According to r2SCAN with spin-orbit coupling, hexagonal NaPbBi [P-6m2, hexagonal] has an average spin splitting at the Fermi level (r2SCAN) of 170 meV.

At the r2SCAN with spin-orbit coupling level, orthorhombic Nb2IrPt2Sn3 [Imm2, orthorhombic] shows an average spin splitting at the Fermi level (r2SCAN) of 76 meV.